| Formula | Space group | Functional | Remark | Result |
|---|---|---|---|---|
| Se5S3 | P1 | LDA | doubtful: it relaxed to a cell whose proportions differ from the given one's by over 8% | G_Hill 8.90 GPa; modulus of elasticity (Hill average) 23.18 GPa; highest phonon frequency at q = 0 for the cell used in the calculation 400.6 cm-1; ν_VRH 0.303 |
| Bi1 Mg1 P1 Si1 | I212121, No. 24 | BEEF-vdW | - | G_Hill 22.21 GPa; modulus of elasticity (Hill average) 57.52 GPa; ν_VRH 0.295; speed of sound (longitudinal, polycrystalline) 4.107 km s⁻¹; vt (polycrystal) 2.216 km s⁻¹ |
| Ag2 Ge1 Hg1 S4 | I-42m, No. 121 | LDA | - | G_Hill 18.11 GPa; modulus of elasticity (Hill average) 50.12 GPa; elastic modulus C11 85.32 GPa; elastic modulus C12 64.51 GPa; elastic modulus C13 64.90 GPa; elastic modulus C33 88.90 GPa |
| F6 K1 Li1 Zr1 | P312, No. 149 | PBEsol | - | G_Hill 12.19 GPa; modulus of elasticity (Hill average) 31.55 GPa; elastic modulus C11 49.55 GPa; elastic modulus C12 22.26 GPa; elastic modulus C13 15.66 GPa |